First-principles data

1. Zn₂InSbO₆ (R3), electrons in the conduction band: r2SCAN+SOC Seebeck coefficient at 300 K and a carrier concentration of 1e+18 cm⁻³ -306 uV/K, Seebeck coefficient at 300 K and a carrier concentration of 1e+19 cm⁻³ -130 uV/K, Seebeck coefficient at 300 K and a carrier concentration of 1e+20 cm⁻³ -34 uV/K
2. TiNb₂O₇ (titanium niobate) (Cm), valence-band holes: r2SCAN+SOC (remark: The holes are so heavy that they may hop rather than move in bands, which the calculation assumes) Seebeck coefficient at 300 K and a carrier concentration of 1e+18 cm⁻³ 715 uV/K, Seebeck coefficient at 300 K and a carrier concentration of 1e+19 cm⁻³ 516 uV/K, Seebeck coefficient at 300 K and a carrier concentration of 1e+20 cm⁻³ 316 uV/K, Seebeck coefficient at 300 K and a carrier concentration of 1e+21 cm⁻³ 104 uV/K
3. rock-salt lanthanum mononitride (Fm-3m), valence-band holes: r2SCAN+SOC (remark: The undoped crystal's own electrons and holes change the coefficient by 10 μV/K or more up to 10¹⁹ per cm³ at 300 K, up to 10²⁰ at 600 K and up to 10²⁰ at 900 K, and the second set's often at heavier doping and lower temperature too. Those values, of which some even have their sign reversed, hang on the gap, and on giving electrons and holes the same relaxation time. r2SCAN usually makes a gap too narrow. HSE06 gives these bands a gap of 0.65 eV) Seebeck coefficient at 300 K and a carrier concentration of 1e+18 cm⁻³ -75 uV/K, Seebeck coefficient at 300 K and a carrier concentration of 1e+19 cm⁻³ 252 uV/K, Seebeck coefficient at 300 K and a carrier concentration of 1e+20 cm⁻³ 178 uV/K, Seebeck coefficient at 300 K and a carrier concentration of 1e+21 cm⁻³ 69 uV/K
4. Mg₂ZnF₆ (Pnnm), electrons in the conduction band: r2SCAN+SOC Seebeck coefficient at 300 K and a carrier concentration of 1e+18 cm⁻³ -418 uV/K, Seebeck coefficient at 300 K and a carrier concentration of 1e+19 cm⁻³ -226 uV/K, Seebeck coefficient at 300 K and a carrier concentration of 1e+20 cm⁻³ -75 uV/K